Simulation summary

Crystal, Symmetry, Case, Functional, Remark, Result
HfC (hafnium carbide), Fm-3m, on the lattice of TaC, GGA-PBE, -, density of states within about 0.2 eV of the Fermi level 0.133 states/eV per atom
W2NiB2, Immm, -, GGA-PBE, -, density of states within about 0.2 eV of the Fermi level 0.305 states/eV per atom
intermetallic AgIn, P-6m2, -, PBE+D3(BJ), -, "density of states within about 0.2 eV of the Fermi level 0.271 states/eV per atom; mean Fermi velocity 11.72 10⁵ m/s; Drude plasma energy (mean over directions) 7.513 eV; Drude plasma energy (in the basal plane) 7.574 eV; Drude plasma energy (along c) 7.391 eV; resistivity times mean free path, ρλ (mean over directions) 11.27 10⁻¹⁶ Ω m²"
A15 Ti3Sb, -, -, GGA-PBEsol, -, density of states within about 0.2 eV of the Fermi level 1.632 states/eV per atom
NaCl-type SnAs, -, -, optB88-vdW, -, density of states within about 0.2 eV of the Fermi level 0.357 states/eV per atom; mean Fermi velocity 13.60 10⁵ m/s
face-centered cubic Pd, -, at 8 GPa, PBEsol+SOC, -, density of states within about 0.2 eV of the Fermi level 1.976 states/eV per atom; mean Fermi velocity 3.054 10⁵ m/s
NaAlGe (sodium aluminum germanide), P4/nmm, -, PW91, doubtful, density of states within about 0.2 eV of the Fermi level 0.141 states/eV per atom
Zr3CN2, I4/mmm, -, optB88-vdW, -, density of states within about 0.2 eV of the Fermi level 0.271 states/eV per atom
RuAg, R-3m, -, optB86b-vdW, -, density of states within about 0.2 eV of the Fermi level 1.344 states/eV per atom; mean Fermi velocity 3.625 10⁵ m/s
CaZn2Sb2 (calcium zinc antimonide), P-3m1, -, PBE+D3(BJ), -, density of states within about 0.2 eV of the Fermi level 0.043 states/eV per atom
LaAuSb2 (lanthanum gold antimonide), P4/nmm, -, GGA-PBE, "doubtful: the k-mesh, or the interpolation on it, may be too coarse", density of states within about 0.2 eV of the Fermi level 0.320 states/eV per atom
TaTiMo, P3m1, -, r²SCAN, -, density of states within about 0.2 eV of the Fermi level 1.005 states/eV per atom; shear modulus (Hill average) 65.38 GPa; Young's modulus (Hill average) 175.8 GPa; elastic constant C11 267.4 GPa; elastic constant C12 173.6 GPa; elastic constant C13 139.3 GPa
L21 ScNi2Ga, -, -, GGA-PBEsol, -, density of states within about 0.2 eV of the Fermi level 0.597 states/eV per atom; mean Fermi velocity 4.762 10⁵ m/s; shear modulus (Hill average) 54.37 GPa; Young's modulus (Hill average) 145.3 GPa; elastic constant C11 193.1 GPa; elastic constant C12 125.2 GPa
LaRu2P2 (lanthanum ruthenium phosphide), I4/mmm, -, GGA-PBE, -, density of states within about 0.2 eV of the Fermi level 0.521 states/eV per atom
rutile-type IrO2, -, -, PBEsol+SOC, -, density of states within about 0.2 eV of the Fermi level 0.459 states/eV per atom
A15 Nb3Sb, -, -, GGA-PBE, doubtful, density of states within about 0.2 eV of the Fermi level 0.486 states/eV per atom
CsCl-type RuAl, -, at 6 GPa, WC+SOC, -, density of states within about 0.2 eV of the Fermi level 0.736 states/eV per atom; mean Fermi velocity 5.803 10⁵ m/s
tetragonal CaSi2, -, -, WC, -, density of states within about 0.2 eV of the Fermi level 0.262 states/eV per atom
intermetallic VGa2, P6/mmm, -, r²SCAN, -, density of states within about 0.2 eV of the Fermi level 0.683 states/eV per atom; mean Fermi velocity 2.780 10⁵ m/s
VMoN2 (vanadium molybdenum nitride), P-6m2, -, GGA-PBEsol, -, density of states within about 0.2 eV of the Fermi level 0.516 states/eV per atom
PtTe (platinum telluride), P-6m2, -, PBE+SOC, -, density of states within about 0.2 eV of the Fermi level 0.574 states/eV per atom; mean Fermi velocity 4.753 10⁵ m/s
SrPd2P2 (strontium palladium phosphide), I4/mmm, -, optB88-vdW, -, density of states within about 0.2 eV of the Fermi level 0.388 states/eV per atom
B2 ScAg, Pm-3m, -, LAK, -, density of states within about 0.2 eV of the Fermi level 0.732 states/eV per atom; mean Fermi velocity 5.363 10⁵ m/s
B2 YZn, Pm-3m, "+2% biaxial strain in the (001) plane, other dimensions held", GGA-PBEsol, -, "density of states within about 0.2 eV of the Fermi level 1.131 states/eV per atom; mean Fermi velocity 2.979 10⁵ m/s; Drude plasma energy (mean over directions) 4.149 eV; Drude plasma energy (in the basal plane) 4.191 eV; Drude plasma energy (along c) 4.065 eV; resistivity times mean free path, ρλ (mean over directions) 10.55 10⁻¹⁶ Ω m²"